Calculated properties

A (010)-cut slab of NiFe5 (t_film ≈ 15 Å, surface ∥ parent {110}_cubic, outermost Fe → Mn) was studied in GGA-PBEsol (remark: doubtful), where its electronic DOS in a window of about ±0.2 eV centered on the Fermi energy equals 1.281 states/eV per atom, its degree of spin polarisation around EF equals 9.20 % and its largest atomic spin magnetic moment equals 3.126 μ_B.
Within r²SCAN, fergusonite dysprosium niobate is found to have a heat of formation of -3.42 eV atom⁻¹.
Al4Ni2TaTi [Pmm2, No. 25] was studied in r²SCAN, where its electronic DOS in a window of about ±0.4 eV centered on the Fermi energy equals 0.642 states/eV per atom, its Hill-averaged shear modulus GH equals 58.46 GPa, its Hill Young's modulus EH equals 155.2 GPa, its isotropic Poisson ratio (VRH) equals 0.327, its polycrystalline longitudinal elastic wave velocity vl equals 5.874 km/s and its polycrystalline transverse sound velocity equals 2.976 km/s.
the InPt2Mg (100) surface [I4/mmm, No. 139] (film 4.2 angstroms in thickness) was studied in HSE, where its computed VBM–CBM gap equals 0.00 eV.
HgMgS2 [Pna21, No. 33] was studied in r2SCAN+SOC, where its directionally averaged hole effective mass (harmonic mean) equals 0.620 m_0.
the Ti2Te (110) surface [I4/mmm, No. 139] (film 12.3 angstroms in thickness) was studied in HISS (remark: doubtful: it includes the strain energy of another functional's geometry), where its surface energy σ equals 1.09 J m-2.
Within BLYP, a neutral N interstitial in Ta3Ru [Pm-3n] (32-atom cell) is found to have an electronic DOS in a window of about ±0.4 eV centered on the Fermi energy of 0.643 states/eV per atom.
The (11-20) surface of Ga4AlPSb4 [R3m] (8.5 Å film) was studied in GGA-PBEsol, where its ionization potential (IP) equals 4.74 eV.
Within r2SCAN+D3(BJ)-ATM, the BiLaO4 (001) surface [C2/c, No. 15] (film 8.3 angstroms in thickness) is found to have an ionization potential (IP) of 5.92 eV.
The point defect Cu(Rh) in RhZrAs [Pnma, No. 62] (12.5% Cu doping) was studied in HISS, where its electronic DOS in a window of about ±0.4 eV centered on the Fermi energy equals 0.273 states/eV per atom.
TiZrF6 [R-3m, No. 166] was studied in DFT-LDA, where its electronic DOS in a window of about ±0.4 eV centered on the Fermi energy equals 0.471 states/eV per atom and its largest atomic spin magnetic moment equals 1.314 μ_B.
CuCaSrSb [I-4m2, No. 119] was studied in optB88-vdW, where its computed VBM–CBM gap equals 0.17 eV.